PBEsol predicts that Si: silicon with 3 C, 1 O and 1 H added, in charge state −1, structure f2b5e7 has an E − E_start of -1.17 eV.